Calculated properties

According to DFT (r2SCAN), interstitially incorporated Al in amorphous HfO2 (q = +3 e, averaged over the simulation cells) (remark: a learned potential made the glass) has a Bader charge of Al at the migration saddle point of 2.56 e, a transition-state total magnetic moment for migration of 0 Bohr magnetons, a dNN(Al) at the migration transition state of 1.75 Å and an E_strain(TS) of the amorphous host, migration of 7.00 eV.
According to scalar-relativistic r2SCAN, an isolated Ca⁰–W⁰ atom pair (lowest electronic state found, classical scattering, repulsive part of the potential, W projectile on a stationary Ca target, lab-frame energy) (remark: not checked against measurements) has an elastic stopping cross section at 559 eV of 689 eV Å², an elastic stopping cross section at 1676 eV of 1300 eV Å², an elastic stopping cross section at 5587 eV of 2390 eV Å² and an elastic stopping cross section at 16761 eV of 3750 eV Å².
According to rev-vdW-DF2//r2SCAN+rVV10, the reaction SiH2Br2(g) → SiH2Br* + Br* (dissociative adsorption) at the two atoms of one dimer (bare Si and bare Si) on otherwise H-passivated Si(001)-(2 × 1) surface (2.36 nm² surface cell) (remark: not checked against measurements) has a reactant adsorption energy (negative if bound) of -0.54 eV and a reaction energy relative to the separated reactants of -2.46 eV.
At the hybrid DFT (HSE06) level, Zr on Si's site next to interstitial H in alpha-quartz SiO2 in P3221 (charge 0, spin 1/2, about C1 symmetry, nucleus: Zr with 4 O at 1.93 to 2.19 Å, part of the defect and with the most spin) (remark: hardly checked against measurements for such a metal; this charge is never the stable one; the orbital term is left out, and may be large; the isotropic part lacks core polarization) shows a ⁹¹Zr anisotropic hyperfine coupling constant b (A∥ = a + 2b) of -12.4 MHz.
According to DFT (r2SCAN), interstitial C at the coincidence interface of C54 TiSi2(001) with Si-terminated 3C-SiC(111) (one solute atom per 0.59 nm², matched at 3:7 surface cells, rotated by 10.7°, SiC strained by 1.6% and 1%, with a the shortest axis and c the longest) (remark: this method missed its lab check; an idealized interface, with no sites tried inside the SiC) has a Rice-Wang change in cleavage work per impurity atom (negative when embrittling), impurity left on the TiSi2 side of the cleaved interface of -0.11 eV and a change in work of separation per unit area, solute on the TiSi2 fracture surface of -0.03 J/m^2.
According to optB88-vdW//rev-vdW-DF2, the elementary step HF* → F* + H* on O/Ru(0001) (O precoverage 9.8 nm⁻²) (1.02 nm² surface supercell) (remark: the same calculation in rev-vdW-DF2 missed its lab check on clean surfaces' barriers) has an energy barrier for the surface reaction from the adsorbed initial state of 0.99 eV, a reverse barrier referenced to the products adsorbed separately of 0.75 eV and a transition-state energy relative to the gas-phase reactant of 0.51 eV.
According to r2SCAN+rVV10, tetragonal (P42/nmc) HfO2 with Mg on 3.12% of the cation sites and compensating vacancies on 1.56% of the O sites (clamped to the polar phase's (001) plane at +1% biaxial strain, in its own lowest orientation, one quasi-random Hf31MgO63 cell) (remark: the tetragonal cell is distorted, and is tetragonal only on average) has an average QTAIM atomic charge of Mg of 1.76 e, an average QTAIM atomic charge of Hf of 2.73 e and an average QTAIM atomic charge of O of -1.37 e.
At the RPBE + a Boltzmann size-effect model level, theta-copper dialuminide in I4/mcm, No. 140 (orientation-averaged, single crystal, diffuse surface scattering (p = 0)) (remark: not checked against measurements; its bulk resistivity comes from a calculation that missed its lab check) shows a ρ(295 K) of a square wire, w = h = 5 nm of 20.8 uOhm cm, a ρ(295 K) of a square wire, w = h = 10 nm of 13.1 uOhm cm, a ρ(295 K) of a square wire, w = h = 20 nm of 9.25 uOhm cm and a ρ(295 K) of a square wire, w = h = 50 nm of 6.94 uOhm cm.